Computed values

When Y5TeSe5 (space group C2/m) is calculated with PBEsol, the cell volume per atom is 25.9 A^3/atom. We ran PBEsol on La3Zn2CdGa9 (space group No. 22) (remark: doubtful: it relaxed to a cell whose proportions differ from the given one's by over 8%) and found that its cell volume per atom is 19.8 A^3/atom. When RhPt2Zn3 (space group P4/mmm) is calculated with BEEF-vdW, the cell volume per atom is 14.5 A^3/atom. When Hf3S5Se (space group No. 8) is calculated with HSE06+D3, the cell volume per atom is 23.3 A^3/atom. When BaSrMgS2I2 (space group No. 107) is calculated with N12, the cell volume per atom is 30.0 A^3/atom. When Nb2Co3Al (space group No. 194) is calculated with BEEF-vdW, the cell volume per atom is 13.3 A^3/atom. We ran EAM (force field) on Ti4WCo3 (space group No. 123) and found that its cell volume per atom is 14.9 A^3/atom. When CsRbBr2F12 (space group No. 166) is calculated with PBEsol, the cell volume per atom is 17.8 A^3/atom.